Simulation summary

We ran DD-RSH-CAM on CdZnS2 (space group Pmn21) (on the lattice of HgZnS2) and found that its calculated smallest valence-to-conduction band gap at the same k-point is 3.075 eV.
We ran mBEEF on famatinite (Cu3SbS4) and found that its near-Fermi-level density of states (DOS, window half-width ≈ 0.2 eV) is 0.157 states/eV per atom.
When hexagonal zirconium(II) oxide is calculated with LDA, the near-Fermi-level density of states (DOS, window half-width ≈ 0.2 eV) is 0.057 states/eV per atom.
When Na2Ni3Se4 (space group Fmmm) is calculated with HSE06, the m_h* (harmonic average over directions) is 0.725 m_0.
When alpha-sodium aluminum dioxide is calculated with r2SCAN, the calculated E_g is 5.98 eV.
We ran optB88-vdW on ZnCdAl2Cl8 (space group P1) and found that its calculated E_g is 3.13 eV.
We ran r2SCAN on MgTi4InN2 (space group P-6m2) and found that its a is 3.072 angstrom, its length of lattice vector c is 14.19 angstrom, its density is 5.136 g/cc and its avg. NN distance r_NN is 2.317 angstrom.
We ran PBEsol on Ca2Mg2AsSe2Cl (space group Imm2) and found that its m_h* (harmonic average over directions) is 0.563 m_0, its polycrystalline shear modulus in the Voigt-Reuss-Hill approximation is 30.04 GPa, its Young's modulus (Voigt–Reuss–Hill average) is 74.48 GPa, its Γ-point frequency of the computational cell's topmost phonon branch is 274.4 cm-1, its ΔE_mix vs. I4/mmm Ca4AsSe2Cl and I4/mmm Mg4AsSe2Cl is 30.21 meV/atom and its ν_VRH is 0.239.
When CsLiSnBr6 (space group P312) is calculated with r2SCAN, the Γ-point frequency of the computational cell's topmost phonon branch is 255.3 cm-1.
When VSi (space group Pnma) is calculated with r2SCAN-L, the near-Fermi-level density of states (DOS, window half-width ≈ 0.2 eV) is 0.833 states/eV per atom.
We ran r2SCAN+D3(BJ) on SiSbSe3 (space group R-3) and found that its m_h* (harmonic average over directions) is 0.578 m_0 and its Γ-point frequency of the computational cell's topmost phonon branch is 544.6 cm-1.
When Fr2BaSrF6 (space group Fm-3m) (ε_biax = +2% in the (111) plane, all other strains zero) is calculated with HSE06+BSE, the electron–hole binding energy of the lowest direct excitonic state is 1.080 eV, the optical gap (lowest bright exciton) is 6.327 eV and the refractive index n at 589 nm with electron-hole interaction is 1.554.